Computed values

r²SCAN run on Na2Li4Au3In3 (I-4m2) finished: heat of formation = -0.42 eV per atom
r2SCAN+rVV10 run on LiSc4Se5 (I4/m) finished: heat of formation = -1.86 eV per atom
r2SCAN+rVV10 run on Cs3NiGe4 (Pmmn) finished: heat of formation = -0.20 eV per atom
r2SCAN+rVV10 run on K3Tl3As2 (P-62m) finished: heat of formation = -0.30 eV per atom
HSE06 run on Ra2LaTaO6 (R-3) finished: heat of formation = -3.12 eV per atom
r²SCAN run on Zr2MoTc3 (P63/mmc) finished: heat of formation = -0.29 eV per atom
r²SCAN run on Cu2Zr2Te5 (P-3m1) finished: heat of formation = -0.72 eV per atom
PBE run on Li2IrAs (F-43m) finished: heat of formation = -0.41 eV per atom
r²SCAN run on Li5ReN4 (Pmmn) finished: heat of formation = -0.80 eV per atom
r²SCAN run on CaLa3Ni2N2 (Amm2) finished: heat of formation = -0.82 eV per atom
r²SCAN run on NaDyPb2 (P4/mmm) finished: heat of formation = -0.44 eV per atom
rev-vdW-DF2 run on strontium iodide (Pnma) finished: heat of formation = -1.74 eV per atom; vs measured: SrI2 (Pbca): formation enthalpy -136.1 kcal/mol (298 K)